First-principles data

Within HSE06 on r²SCAN geometries, an O atom (neighbours Ga at 1.89 Å (which has 3 O), In at 2.15 Å (6 O), Zn at 2.16 Å (5 O), In at 2.30 Å (6 O); 3.28 Å from the defect) at an O vacancy (charge +1; the missing O was bonded to 1 Ga and 2 Zn; nearest metals Ga at 1.8 Å, Zn at 2.1 Å, Zn at 2.1 Å, Zn at 3.2 Å and Zn at 3.5 Å) in amorphous InGaZnO4 (cooled at 3 K/ps) (remark: not checked against measurements; a learned potential made the glass; this form is never the stable one in HSE06) is found to have a ¹⁷O a_iso of -34.3 MHz, a smallest-magnitude principal component of the oxygen-17 hyperfine interaction of -24.6 MHz, a principal value of A(¹⁷O) with the second-largest magnitude of -25.0 MHz and a largest-magnitude principal value of the ¹⁷O hyperfine tensor of -53.2 MHz.
Within RPBE ΔSCF on r²SCAN+rVV10 geometries, a Mo atom (bonded to 2 O and 2 Cl, and to 2 Cu of the surface) of intact adsorbed MoO2Cl2 on Cu(111) (clean surface) (coverage 1.14 × 10¹⁴ cm⁻²) (remark: its lab check passed, but had no case like this; partly dissociated, with a bond stretched by over 18%; its calibration, in a metal, may not carry over; at best metastable, as a reacted form is lower; less sure for a transition metal in a compound) is found to have a Mo 3d5/2 binding energy (referenced to the Fermi level, calibrated to one measured line) of 229.39 eV.
Within r2SCAN meta-GGA, an O atom (bonded to 4 Zn; 1.99 Å from the defect) at interstitial H (charge -1; as a hydroxyl; nearest metals Zn at 2.3 Å, Zn at 2.4 Å, Ga at 2.5 Å, Zn at 2.5 Å and Zn at 2.6 Å) in amorphous Ga-Zn mixed oxide with a molar Ga-to-Zn ratio of 1:5 (remark: not checked against measurements; a learned potential made the glass; it may ionize in a larger cell; metals trap two of the electrons, and in HSE06 such forms are almost never as stable as charge +1; includes a lasting rearrangement of the glass; without the cell's charged background, about 0.2 eV higher per unit of positive charge; with the core hole its sign may differ) is found to have a ΔE_B(O 1s, initial state) with respect to the pristine-film O average of -0.06 eV and an initial-state oxygen 1s core-electron binding energy minus that of the same atom without the defect of -0.02 eV.
Within r²SCAN+rVV10//rev-vdW-DF2, Al(CH3)3Br(ads) → Al(CH3)3(ads) + Br(ads) on Al-terminated γ-TiAl(110) (remark: the same calculation in rev-vdW-DF2 missed its lab check; only an estimate, as no saddle converged; the slab's lower magnetic state isn't used) is found to have an energy barrier for the surface reaction from the adsorbed initial state of 0.45 eV.
The reaction OH* + H2 → H* + H2O on w-CoO(0001) with a bridging OH density of 5.7 × 10¹⁴ cm⁻² (Co native oxide model) (A = 1.40 nm², P = 10 Pa) was studied in transition-state theory on HSE06-D3(BJ)//r²SCAN+rVV10 (remark: r2SCAN+rVV10 missed its lab check on barriers; with estimated vibrations), where its log10(r_net / s⁻¹) per site at 150 °C, competing reactions neglected equals -9.8, its log10(r_net / s⁻¹) per site at 250 °C, competing reactions neglected equals -6.7, its log10(r_net / s⁻¹) per site at 350 °C, competing reactions neglected equals -4.7 and its log10(r_net / s⁻¹) per site at 450 °C, competing reactions neglected equals -3.2.
Within a mean-field microkinetic model on rev-vdW-DF2 (worse than guessing on published processes), three-step thermal ALD of Ir on Ir(111) (CpIr(ethylene)2 → O2 → H2) (doses: 10 Pa for 2 s then 100 Pa for 10 s then 100 Pa for 10 s, with 5 s purges) (remark: this model missed its lab check; the model has no sink for the precursor's carbon, so any that stays limits growth; no growth of Ir; that may be false, as this functional puts deposition too far uphill; not yet steady) is found to have a net growth per cycle (GPC) of Ir at 100 °C of 0.028 atoms/nm².
Within r²SCAN+rVV10, the reaction O-H* + Ru(acac)3 → O-Ru(acac)2* + Hacac (Ru(acac)3 = tris(acetylacetonato)ruthenium) at a full inhibitor layer of (dimethylamino)trimethylsilane (bound by SiMe3(NMe2) + H* → SiC3H9* + C2H7N; 2.8 per nm²), less one molecule per cell, on amorphous SiO2 with 4.1 OH per 100 Å² of surface (supercell area of 1.45 nm²) (remark: one patch of a glass that a learned potential made; the slab has a lower form) is found to have a shorter reacting H-O distance at the transition state of 1.21 Å, a longer reacting H–O bond distance at the saddle point of 1.22 Å, a reacting Ru-O distance at the transition state, shortest of 3 of 2.05 Å and a TS Ru–O distance (reacting, longest of 3) of 3.37 Å.
Within ωB97M-V/SMD//B3LYP-D4 with 12 explicit outer waters and a learned potential's vibrations, the aqueous conversion of [NbO(C2H6O7P2)(OH)(H2O)2] (octahedral, singlet, ligand bound by 2 phosphoryl O, protonated at alcohol O and phosphoryl O ×2) to [Nb(C2H6O7P2)(OH)3(H2O)] (octahedral, singlet, ligand bound by 2 phosphoryl O, protonated at alcohol O and phosphoryl O ×2) (balanced by liquid water; ligand, in any protonation state: 1-hydroxyethane-1,1-diphosphonate) (remark: not checked against measurements; unsure by about 10 kJ/mol; a species often fell apart among outer waters) is found to have a standard Gibbs energy change (ΔG°, 25 °C) of 15.0 kJ mol⁻¹.
A lanthanum–hydrogen defect pair (La_{Hf}–H_{i}) in monoclinic HfO2 (P2_1/c) (charge -1, spin 1/2, about C1 symmetry, nucleus: O with 4 Hf at 2.12 to 2.22 Å, 2.15 Å from the atom with the most spin) was studied in HSE06 hybrid DFT (remark: this charge is never the stable one), where its Fermi contact hyperfine coupling a_iso of ¹⁷O equals -2.19 MHz, its ¹⁷O dipolar hyperfine coupling T (A∥ = a_iso + 2T) equals -3.33 MHz, its e²qQ/h for ¹⁷O equals -0.96 MHz, its η_EFG equals 0.78, its site spin magnetisation (Voronoi-cell integration) equals 0.048 electrons and its atomic p spin population ρ_p (PAW sphere) equals 0.007 electrons.
Within optB88-vdW on rev-vdW-DF2 geometries, an ordered monolayer of the silanetriol C11H26O3Si (O-H* + R-Si(OH)3 → O-Si(OH)2R* + H2O, R = undecyl) on β-Si3N4(0001) surface bearing 6.0 OH and 6.0 NH per square nanometer (remark: this kind of calculation missed its lab check; the silanes aren't cross-linked) is found to have a surface coverage giving the lowest energy per molecule, out of 2 and 4 of 2.00 molecules/nm².
Within RPBE//rev-vdW-DF2, the reaction NH* + O* → OH* + N* on Ni/Si-terminated NiSi(010) (axes b < a < c) is found to have an activation barrier from reactants adsorbed at infinite separation of 1.65 eV.
Ru (P6_3/mmc) (under [2-1-10] uniaxial tensile stress) was studied in r2SCAN meta-GGA, where its shortest interatomic distance d(Ru–Ru) at the highest stress for pairs that were neighbours before straining equals 2.6 Å and its d_max(Ru–Ru) at peak stress over the neighbour pairs of the undeformed lattice equals 3.04 Å.
Within PBE0-D3(BJ)//ωB97X-D3(BJ), the gas-phase dissociative ionization e⁻ + SnH3I → SnH2I⁺ + H + 2 e⁻ (remark: not checked against measurements) is found to have a thermochemical onset at 0 K of 10.52 eV.
ZB ZnO containing 16.7% magnesium (cation basis) (zero pressure, one Zn40Mg8O48 SQS) was studied in HSE06 on r²SCAN+rVV10 geometries (remark: not checked against measurements), where its energy relative to the wurtzite phase equals 27.9 meV per formula unit.
Within r²SCAN+rVV10, the reaction SiH4(g) → SiH3* + H* (dissociative adsorption) at the two atoms of one dimer (bare Si and bare Si) on clean Si(001)-2×1, strained by −3.0% in its plane (2.22 nm² cell) is found to have a change in activation energy on including ZPE, with the adsorbed state as the initial state of -0.02 eV, a ΔZPE of the transition state relative to the separated reactants of 0.02 eV, a zero-point correction to E_ads before reaction of 0.04 eV and a change in the product's energy relative to the separated reactants on including ZPE of 0.06 eV.
Within r²SCAN+rVV10, Se-substitutional N in freestanding ML 2H-MoSe2 (remark: such values missed their lab check) is found to have a (0/+) defect level above the top of the valence band of -0.14 eV, a donor ionization energy (0/+) of 1.71 eV, a vacuum-referenced (+1/0) charge transition level of -5.72 eV, an acceptor ionization energy (−/0) of 0.78 eV, a (−/0) defect level below the bottom of the conduction band of 0.79 eV and a vacuum-referenced (0/-1) charge transition level of -4.80 eV.
Within r²SCAN+rVV10//rev-vdW-DF2, the reaction RuCp2* → Ru(Cp)* + (Cp)* on Ru/Si-terminated CsCl-type RuSi(110) (remark: this method puts whole depositions too far uphill) is found to have a Δ_rE for separately adsorbed species of -0.93 eV.
Within r2SCAN meta-GGA, lanthanum-doped HfO2 in the polar Pca2_1 phase, La on 6.25% of cation sites with compensating V_O on 1.56% of O sites ((001) layer biaxially strained by +1%, one Hf30La2O63 quasirandom cell, no configurational averaging) (remark: not checked against measurements) is found to have a mean strain-clamped static permittivity, electronic plus ionic of 24.0, a film k value (static, out-of-plane, fixed strain) of 24.9, a mean optical dielectric constant of 4.67, an ε_11^S (static, a = long axis) of 21.3, a low-frequency dielectric constant along [010], clamped cell of 26.0 and a static dielectric tensor component ε_33 at fixed strain, with 3 along the polar axis c of 24.9.
Within binary-encounter-Bethe (BEB) theory on Hartree-Fock orbitals with an ωB97M-V threshold, gaseous Hf(MeCp)2(OMe) (name: methoxobis(methylcyclopentadienyl)hafnium) (remark: not checked against measurements; Hartree-Fock's electronic state may differ from DFT's) is found to have a total electron-impact ionization cross section at 50 eV of 34.1 Å², a total electron-impact ionization cross section at 70 eV of 36.0 Å², a total electron-impact ionization cross section at 100 eV of 35.0 Å², a total electron-impact ionization cross section at 200 eV of 27.7 Å², a total electron-impact ionization cross section at 500 eV of 16.2 Å² and a total electron-impact ionization cross section at 1000 eV of 9.85 Å².
Within ωB97M(2)//PBE0-D3(BJ), the gas-phase reaction [AlH2(NEtMe)]2 → 2 AlH2(NEtMe) (remark: not checked against measurements) is found to have a dissociation enthalpy at 298 K of 229.8 kJ mol⁻¹.
iodine substituted for one silicon atom 4.2 Å beneath the silicon-terminated (011) surface of RhSi with the MnP-type structure (axis convention b < a < c) was studied in rev-vdW-DF2 (remark: this method missed its lab check on pure metals; a whole plane shifted sideways, so it may depend on the slab's size), where its incorporation energy of I in place of Si (I supplied by gaseous HI minus ½ H2, displaced atom going to crystalline Si) equals 2.78 eV.
Within LAK on r²SCAN geometries, an In atom (bonded to 6 O; 3.15 Å from the defect) at interstitial H (charge +1; as a hydroxyl; nearest metals In at 2.5 Å, In at 2.6 Å, In at 2.8 Å, Ga at 3.1 Å and In at 3.1 Å) in a-In–Ga–Zn–O with cation ratio In:Ga:Zn = 4:1:1 (remark: such values missed their lab check, which had only other elements; a learned potential made the glass) is found to have a ¹¹⁵In quadrupole coupling C_Q (eQV_zz/h) of -255 MHz.
Within RPBE//rev-vdW-DF2, bromine adatom layer on the silicon-terminated (112) surface of the tetragonal polymorph of WSi2 (A = 1.24 nm²) (remark: not checked against measurements; the surface itself rearranges; may be far too high, as forms that rebuild the surface were set aside) is found to have a ΔE_f per adsorbate at 10.5 nm^-2 vs. Br2(g), mean of -0.67 eV.
Within B2GP-PLYP-D3(BJ)//ωB97X-D3(BJ), the gas-phase dissociative ionization e⁻ + RuCp(CO) → Ru(CO)⁺ + Cp + 2 e⁻ (remark: not checked against measurements) is found to have a thermochemical onset at 0 K of 11.43 eV.